Calculated properties

* Ba2Ca2BiTe2Br (I4/mmm): DFT-PBEsol ΔEf -1.5 eV atom⁻¹
* Cd1 S1 Se1 Zn1 (P3m1, No. 156): Stillinger-Weber (force field) (remark: without LO-TO splitting) highest-frequency Γ mode without LO–TO splitting 426 cm^-1
* 2H-SiC (P63mc, No. 186), shear strain of +1.5% between the [1-100] and [0001] directions: EDIP (force field) energy difference ΔE with respect to the unstrained lattice 1.036 meV per atom, shear stress component 2.130 GPa
* As1 Mg2 P1 Sr1 (P3m1, No. 156): DFT-PBEsol calculated min. direct gap 1.846 eV
* Mg4 Se3 Te1 (Cm, No. 8), uniaxial strain ∥ [010]: -0.5%: DFT (r2SCAN) V/N 28 Å³ per atom
* intermetallic Nb5TaSn2 (P-4m2, No. 115): HISS+SOC DOS near EF (about ±0.2 eV) 0.786 states/eV per atom
* intermetallic PtCo4Pd (P2/m, No. 10), in the unit cell of MnCo4Pd: DFT (r2SCAN) (remark: without LO-TO splitting) highest-frequency Γ mode without LO–TO splitting 308 cm^-1
* LaMnBiO6 (lanthanum manganese bismuth oxide) (P312, No. 149): PBEsol+DMFT (remark: not the ground state) long-time d-shell moment in the paramagnet (maximum over sites) 2.949 μ_B, maximum equal-time d-shell moment 3.158 μ_B